compound; symmetry; theory; near-Fermi-level density of states (DOS, window half-width ≈ 0.4 eV) [states/eV per atom]
D022 NbAl3; I4/mmm; LDA; 0.175
Mg2Y3Sc; P4/mmm; WC; 1.384